When Ag1 Cu1 O4 Sr2 (No. 12) is calculated with DFT-PBEsol, the lowest optical phonon frequency at Γ (imaginary shown as negative) is -25.30 cm⁻¹. When C1 Ge5 (No. 187) is calculated with DFT-PBEsol, the lowest optical phonon frequency at Γ (imaginary shown as negative) is 40.65 cm⁻¹. We ran LDA+U on O1-nickel(IV) oxide (remark: doubtful: it relaxed to a cell whose proportions differ from the given one's by over 8%) and found that its lowest optical phonon frequency at Γ (imaginary shown as negative) is 552.4 cm⁻¹. When Cu2 O2 S2 Sc1 Y1 (No. 99) is calculated with DFT-PBEsol, the lowest optical phonon frequency at Γ (imaginary shown as negative) is 45.03 cm⁻¹, the average electronic part of the relative permittivity is 8.124 and the polarization-averaged long-wavelength refractive index is 2.850. When Cu2 Ga3 (No. 164) ([0001] axis strained by +2.25%, remaining dimensions unchanged) is calculated with DFT-HSE06, the lowest optical phonon frequency at Γ (imaginary shown as negative) is 81.98 cm⁻¹. We ran MACE-MPA-0 (machine-learned potential) on Ag1 Ca1 Ni1 (No. 74) and found that its lowest optical phonon frequency at Γ (imaginary shown as negative) is 67.58 cm⁻¹. We ran DFT-r2SCAN on As2 B3 Sb1 (No. 44) and found that its lowest optical phonon frequency at Γ (imaginary shown as negative) is 147.3 cm⁻¹, its orientation-averaged phonon thermal conductivity at 300 K is 283.6 W/mK and its orientation-averaged phonon thermal conductivity at 300 K for isotopically pure material is 353.9 W/mK. When Y2NiN2 (I4/mmm) is calculated with MACE-MPA-0 (machine-learned potential), the lowest optical phonon frequency at Γ (imaginary shown as negative) is 131.8 cm⁻¹. We ran CHGNet 0.3.0+D3(BJ) (machine-learned potential) on As1 I1 Sr2 (No. 166) (+3% uniaxial deformation along [1-100]) and found that its lowest optical phonon frequency at Γ (imaginary shown as negative) is 66.22 cm⁻¹. When high-pressure clinoenstatite (magnesium metasilicate) ((001) plane strained biaxially by -1.5%) is calculated with DFT-HSE06, the lowest optical phonon frequency at Γ (imaginary shown as negative) is 168.8 cm⁻¹. When Ti2Li (I4/mmm) is calculated with DFT-r2SCAN, the lowest optical phonon frequency at Γ (imaginary shown as negative) is 143.3 cm⁻¹. When Ta2PtCu3 (R-3m) is calculated with DFT-HSE06, the lowest optical phonon frequency at Γ (imaginary shown as negative) is 59.28 cm⁻¹.